Computed values

| formula | space group | theory | result |
|---|---|---|---|
| C2H8Cl2MnN4O2 | Iba2 | r2SCAN+rVV10 | total magnetic moment per atom 0.00 μB per atom |
| Ba3Ag2In | P4/mmm, No. 123 | r2SCAN meta-GGA | formation energy -0.33 eV atom⁻¹ |
| AgBSe2 | P-1, No. 2 | r2SCAN+rVV10 | single-crystal elastic constant C44 10.0 GPa; single-crystal elastic constant C55 10.7 GPa; single-crystal elastic constant C66 13.6 GPa; single-crystal elastic constant C14 -2.6 GPa; single-crystal elastic constant C15 -0.3 GPa; single-crystal elastic constant C16 0.8 GPa |
| NaTi3Bi5 | P6/mmm, No. 191 | r2SCAN+rVV10 | ε″ (interband, 3 eV) 11; ε″ (interband, 5 eV) 7.9 |
| Ta6Mo5Ga | Immm, No. 71 | r2SCAN meta-GGA | ρλ along the worst axis 15.1 ×10⁻¹⁶ Ω m² |
| LaNi3PtB | P6/mmm, No. 191 | r2SCAN meta-GGA | V/N 13.8 Å³ per atom |
| La6RuGa2 | P-62m, No. 189 | r2SCAN meta-GGA | position of the reflectivity dip 650 nm; reflectivity at the dip 56 % |
| NaNiPaSe3 | Cmcm, No. 63 | r2SCAN meta-GGA | DOS-weighted average of E − E_VBM over occupied Se 4p states -3.56 eV |